Crystal & Space group & System & Method & Remark & Result \\
\hline
YNi2B2 & C2/c, No. 15 & r²SCAN geometry, b < c < a setting & DFT-PBEsol & - & ρλ product (constant mean free path, from the direction-averaged conductivity) 15.6 ×10⁻¹⁶ Ω m² \\
BN & F-43m, No. 216 & interstitial Zn atom & DFT-HSE06 & a lower state may be missing; the guest may have taken a host atom's site; the host's gap may be too narrow; this method missed its lab check & charge-state transition level (0/2+) referenced to the VBM 3.06 eV; charge-state transition level (0/2+) under the CBM 2.73 eV \\